Calculated properties

Task: estimate the optB88-vdW result for MgTa2Pt4Zn (R-3m, No. 166) (on the lattice of MgHf2Pt4Zn) (remark: doubtful: a control may not isolate what it is meant to, or may not be quite as described).
Answer: density of states within about 0.2 eV of the Fermi energy 0.598 states/eV per atom

Task: estimate the DFT (LDA) result for marcasite RhN2 (+0.8% uniaxial strain along [010]).
Answer: density of states within about 0.2 eV of the Fermi energy 0.537 states/eV per atom

Q: What does DFT (r2SCAN) give for MgRu2CoC (P4/mmm)?
A: The density of states within about 0.2 eV of the Fermi energy is 0.781 states/eV per atom, the Hill shear modulus is 132.8 GPa, the Young's modulus (Voigt–Reuss–Hill average) is 334.3 GPa, the elastic stiffness constant C11 is 504.5 GPa, the elastic stiffness constant C12 is 102.0 GPa and the elastic stiffness constant C13 is 118.2 GPa.

Task: estimate the hybrid DFT (HSE06) result for Pb2CdSnTe4 (R3m, No. 160) (-0.5% uniaxial strain along [0001]) (remark: doubtful: the cell may not be fully relaxed).
Answer: calculated band gap 0.57 eV

Task: estimate the DFT (LDA) result for Ti2MoCo6Al3 (P4/mmm, No. 123).
Answer: density of states within about 0.4 eV of the Fermi energy 0.822 states/eV per atom and maximum site-projected spin moment 0.006 μ_B

Q: What does DFT (LDA) give for Pd2Co3In2 (C2/m, No. 12)?
A: The magnetization M is 0.61 μ_B/atom.

Q: What does r2SCANh give for Ga4NP3 (P3m1, No. 156)?
A: The calculated band gap is 0.23 eV.

Task: estimate the WC result for Mg2SnHgSe4 (C2/m, No. 12).
Answer: V/N 23.0 A^3/atom

Task: estimate the rVV10 result for CI3F3Sn (C2/m).
Answer: conduction-band effective mass 0.98 m_0

Task: estimate the LAK result for Ba2MgZnAs4 (I-4m2) (remark: doubtful: it includes the strain energy of another functional's geometry).
Answer: ΔEf -0.82 eV/atom

Task: estimate the DFT (PBEsol) result for CaCuZn2Se4 (I-42m, No. 121) (+2.4% uniaxial strain along [110]).
Answer: calculated band gap 0.00 eV

Task: estimate the HSEsol result for CsKCu2C4 (P4/mmm, No. 123).
Answer: calculated direct gap Eg,dir 3.033 eV